Crystal & Space group & System & Functional & Remark & Separation of the neighboring copper atoms pulled apart most under tensile loading to 0% strain [Å] & Separation of the neighboring copper atoms pulled apart most under tensile loading to 1% strain [Å] & Separation of the neighboring copper atoms pulled apart most under tensile loading to 2.5% strain [Å] & Separation of the neighboring copper atoms pulled apart most under tensile loading to 5% strain [Å] & Separation of the neighboring copper atoms pulled apart most under tensile loading to 6.2% strain [Å] & Separation of the neighboring copper atoms pulled apart most under tensile loading to 6.7% strain [Å] \\
\hline
Cu & Fm-3m & ordered alloy formed by replacing 1 out of every 16 Cu atoms with Os, Cu15Os, no net charge, symmetry Im-3m, stretched along [110], other stresses zero & DFT (r2SCAN) & run without spin, though a magnetic state lies lower at the highest stress & 2.524 & 2.556 & 2.604 & 2.686 & 2.727 & 2.741 \\